Simulation summary

According to r2SCAN meta-GGA, MnFe2Au in Pmma has a magnetic moment of 0.00 Bohr magnetons per atom.
At the r2SCAN meta-GGA level, Sc2Ni2GeTe in R3m shows a magnetic moment of 0.00 Bohr magnetons per atom.
At the r2SCAN+rVV10 level, matlockite-type bismuth oxide iodide shows a magnetic moment of 0.00 Bohr magnetons per atom.
At the r2SCAN meta-GGA level, Gd2Yb5O8 in Cmmm shows a magnetic moment of 0.00 Bohr magnetons per atom.
At the r2SCAN meta-GGA level, Mn4N3 in Pm-3m shows a magnetic moment of 0.02 Bohr magnetons per atom.
According to GGA-PBE, Li5Ge2 in R-3m has a magnetic moment of 0.00 Bohr magnetons per atom.
At the GGA-PBE level, Ba2SiO3S in R-3m shows a magnetic moment of 0.00 Bohr magnetons per atom.
At the r2SCAN+D4 level, ScTeBr in Pmmn shows a magnetic moment of 0.00 Bohr magnetons per atom.
According to r2SCAN+rVV10, AgCuV2Se4 in I-4 has a magnetic moment of 0.50 Bohr magnetons per atom.
At the GGA-PBEsol level, KCu5S4 in P-4m2 shows a magnetic moment of 0.00 Bohr magnetons per atom.
According to GGA-PBE, ErCr2B6 in Immm (remark: 4f moments left out) has a magnetic moment of 0.00 Bohr magnetons per atom.
At the r2SCAN meta-GGA level, MoRhP in Pnma shows a magnetic moment of 0.00 Bohr magnetons per atom.
At the r2SCAN meta-GGA level, rhombohedral RbGeI3 in R3m shows a magnetic moment of 0.00 Bohr magnetons per atom.
According to r2SCAN meta-GGA, AgClF4 in I4/mcm has a magnetic moment of 0.00 Bohr magnetons per atom.
According to r2SCAN+U+rVV10, WOF3 in C2 has a magnetic moment of 0.20 Bohr magnetons per atom.
According to HSE06 hybrid DFT, CaMg2Cu3As3 in Amm2 has a magnetic moment of 0.00 Bohr magnetons per atom.